Simulation summary

DFT (PBEsol) gives an atomically thin sheet of SnInBiTe4 (remark: doubtful) an ionisation energy of 5.12 eV.

TPSS gives an atomically thin sheet of Ge2Bi2Se5 (in-plane strain: -0.5%, biaxial) an ionisation energy of 5.58 eV.